formula & symmetry & case & theory & result \\
\hline
KCuH2 & C2/c & temperature: 600, bands: hse06, doping: 21 & Boltzmann transport at a constant relaxation time (r2SCAN's bands fitted to HSE06's, with spin-orbit coupling) & Seebeck coefficient with 10²¹ holes per cm³ at 600 K from the bands alone 147 μV/K; conductivity mass with 10²¹ holes per cm³ at 600 K 1.41 mₑ; complexity factor with 10²¹ holes per cm³ at 600 K 3.1; peak power factor with holes at 600 K for 10 fs 43.9 μW/(cm K²); peak power factor with holes at 600 K for 10 fs along the best axis 104.8 μW/(cm K²); ratio of the best axis's peak power factor with holes at 600 K to the worst axis's at that doping 10.4 \\
Rb3Au4 & R-3m, no. 166 & - & r2SCAN+rVV10 & volume 30 Å³/atom \\
Pt5SiH2 & P4/mmm & - & r2SCAN & density 15.85 g/cm³; cohesive energy 4.91 eV/atom; states at Fermi level 0.664 per eV per atom \\
Cs2Cu2SnS4 & Fddd, no. 70 & - & r2SCAN & energy of formation -0.8 eV/atom \\
NaPd4InSi & P4/mmm & - & PBEsol & density 8.79 g/cm³; states at Fermi level 0.23 per eV per atom \\
LaN & P63mc & - & PET-OMat, harmonic, on a structure that the potential relaxed and DFT didn't & lowest optical phonon at Γ (negative if imaginary) by a learned potential 91 cm⁻¹; highest phonon at Γ without the LO shift by a learned potential 388 cm⁻¹; lowest phonon among the waves that double the cell (negative if imaginary) by a learned potential 64 cm⁻¹; most imaginary phonon (negative, or 0 if there is none) by a learned potential 0 cm⁻¹; top of the phonon spectrum by a learned potential 528 cm⁻¹; mean phonon frequency by a learned potential 234 cm⁻¹ \\
BaAuGe & P-6m2, no. 187 & - & PBEsol with the coupling to phonons & Sommerfeld coefficient γ 12.90 mJ/(mol K²) \\
ordered LaIn0.5Al0.5H6 & R-3, no. 148 & - & r2SCAN & net moment 0.0 μB/atom \\
Bi2S2AtI & Pmm2, no. 25 & - & r2SCAN+rVV10 & density-of-states mass of the electrons 0.73 mₑ; electron mass in the lightest direction 0.10 mₑ; electron mass in the heaviest direction 2.40 mₑ; electrons' distance to the next band at their edge 0.03 eV; density-of-states mass of the holes 2.37 mₑ; hole mass in the lightest direction 0.28 mₑ \\
Mg2CdMoO6 & R3, no. 146 & - & BEEF-vdW & density 5.04 g/cm³ \\
Ca2MgCd & P4/mmm & compare: mixture & PBEsol & volume in PBEsol 28.27 Å³ per atom; formation energy in PBEsol -0.218 eV per atom \\
LiSnP & P63mc, no. 186 & - & HSE06 & calculated band gap 0.6 eV \\
NiBi3 & Pnma, no. 62 & - & r2SCAN & volume 28 Å³/atom \\
Nb2MoAsTe3 & P21/m, no. 11 & - & r2SCAN+rVV10 & volume 23 Å³/atom \\
Y3Pd2Pt4In3 & P-3m1, no. 164 & - & PBEsol & energy of formation -0.9 eV/atom \\
BaCd2In2 & I4/mmm, no. 139 & - & PBEsol & density 7.06 g/cm³; states at Fermi level 0.46 per eV per atom \\